Simulation summary

Ba2Pt4Ga3Sb (C222), Ag substituting for Pt (site 1 of 3), 1 in 12 by PBEsol => N(E) within ~0.4 eV of EF 0.415 states/eV per atom
trigonal AlMg14Sn (P312), neutral Mg vacancy (next to 2 Al and 10 Mg), cell size N_atoms = 48 by optB88-vdW => N(E) within ~0.4 eV of EF 0.447 states/eV per atom